Simulation summary

[transition-state theory on r2SCAN+rVV10] clean Si(001)-2×1 with +3.0% in-plane biaxial strain, reaction Si2H6(g) → Si2H5* + H* (dissociative adsorption) at the two atoms of one dimer (bare Si and bare Si), periodic surface cell, 2.51 nm² (remark: this method missed its lab check on barriers): log10 of the rate constant of crossing the barrier in s⁻¹ (from the adsorbed state, 800 °C) = 11.4, log10 of the rate constant of crossing the barrier in s⁻¹ (from the adsorbed state, 1000 °C) = 11.5
[transition-state theory on HSE06-D3(BJ)//r2SCAN+rVV10] H-terminated Si(001)-(2×1) except at the reaction site, reaction SiH2Cl2(g) → SiH2Cl* + Cl* (dissociative adsorption; SiH2Cl goes to the Si atom and Cl to the Ge atom) at neighbouring atoms of two dimers in one row (bare Si and bare Ge), periodic surface cell, 2.36 nm² (remark: r2SCAN+rVV10 missed its lab check on barriers): log10 of the rate constant of crossing the barrier in s⁻¹ (from the adsorbed state, 800 °C) = 11.1, log10 of the rate constant of crossing the barrier in s⁻¹ (from the adsorbed state, 1000 °C) = 11.2
[transition-state theory on r2SCAN+rVV10] amorphous SiO₂ surface bearing 4.1 OH per square nanometre, etch step (*O)2SiF2 + HF(g) + HF(g) → (*O)SiF3 + *OH + HF(g) (HF breaking the Si-O back bond, with a second HF as the proton's relay), four-coordinate silicon site, initial bond distances 1.58 and 1.58 Å to fluorine, 1.59 and 1.61 Å to oxygen, 1.45 nm² cell (remark: this method missed its lab check on barriers; one patch of a glass that a learned potential made; one site of one small amorphous model; the reference surface relaxed to a lower form; the surface is metastable, as it has a lower form): log10 of the rate constant of crossing the barrier in s⁻¹ (from the adsorbed state, 25 °C) = 0.1, log10 of the rate constant of crossing the barrier in s⁻¹ (from the adsorbed state, 250 °C) = 4.8, log10 of the rate constant of crossing the barrier in s⁻¹ (from the adsorbed state, 600 °C) = 7.2
[transition-state theory on ωB97M-V//r2SCAN+rVV10] hydroxyl-covered α-Al₂O₃(0001) surface bearing 15.3 bridging OH groups nm⁻², reaction O-H* + SiH3(NSi2H6) → O-SiH3* + disilazane (first ligand exchange), periodic surface cell, 1.37 nm² (remark: r2SCAN+rVV10 missed its lab check on barriers): log10 of the rate constant of crossing the barrier in s⁻¹ (from the adsorbed state, 100 °C) = -0.4, log10 of the rate constant of crossing the barrier in s⁻¹ (from the adsorbed state, 200 °C) = 2.2, log10 of the rate constant of crossing the barrier in s⁻¹ (from the adsorbed state, 300 °C) = 3.8, log10 of the rate constant of crossing the barrier in s⁻¹ (from the adsorbed state, 400 °C) = 5.0
[transition-state theory on HSE06-D3(BJ)//r2SCAN+rVV10] H-covered Ge(001)-2×1, strained by +1.5% in its plane, reaction H* + H* → H2(g) (recombinative desorption; both atoms leave one Ge atom) with both atoms from the first of two neighbouring top atoms that aren't dimerised (GeH-H and GeH-H), periodic surface cell, 2.64 nm² (remark: r2SCAN+rVV10 missed its lab check on barriers): log10 of the rate constant of crossing the barrier in s⁻¹ (300 °C) = -1.0, log10 of the rate constant of crossing the barrier in s⁻¹ (400 °C) = 1.2, log10 of the rate constant of crossing the barrier in s⁻¹ (500 °C) = 2.8
[transition-state theory on rev-vdW-DF2//r2SCAN+rVV10] pristine Mo(110) surface, reaction NH3 → NH2* + H* (dissociative adsorption), periodic surface cell, 1.12 nm² (remark: r2SCAN+rVV10 missed its lab check on barriers): log10 of the rate constant of crossing the barrier in s⁻¹ (from the adsorbed state, 100 °C) = 4.2, log10 of the rate constant of crossing the barrier in s⁻¹ (from the adsorbed state, 200 °C) = 5.8, log10 of the rate constant of crossing the barrier in s⁻¹ (from the adsorbed state, 300 °C) = 6.9, log10 of the rate constant of crossing the barrier in s⁻¹ (from the adsorbed state, 400 °C) = 7.7
[transition-state theory on RPBE//r2SCAN+rVV10] H-passivated GaN(0001), except at the reaction site, reaction CH3* + H* → CH4(g) (recombinative desorption) at two neighbouring top atoms (Ga-CH3 and Ga-H), θ_H = 0.75 ML, cell area 1.05 nm² (remark: r2SCAN+rVV10 missed its lab check on barriers): log10 of the rate constant of crossing the barrier in s⁻¹ (700 °C) = 1.0, log10 of the rate constant of crossing the barrier in s⁻¹ (900 °C) = 3.1, log10 of the rate constant of crossing the barrier in s⁻¹ (1100 °C) = 4.5
[transition-state theory on rev-vdW-DF2//r2SCAN+rVV10] 4H-SiC(0001) slab whose top-layer Si atoms are each capped with a single H, etch step (*C)3SiH + HF(g) + HF(g) → (*C)3SiF + HF(g) + H2(g) (HF replacing H, with a second HF as the proton's relay), supercell cross-section 0.98 nm² (remark: r2SCAN+rVV10 missed its lab check on barriers; on the hexagonally stacked one of this polytype's two terraces): log10 of the rate constant of crossing the barrier in s⁻¹ (from the adsorbed state, 25 °C) = -12.2, log10 of the rate constant of crossing the barrier in s⁻¹ (from the adsorbed state, 250 °C) = -2.5, log10 of the rate constant of crossing the barrier in s⁻¹ (from the adsorbed state, 600 °C) = 2.5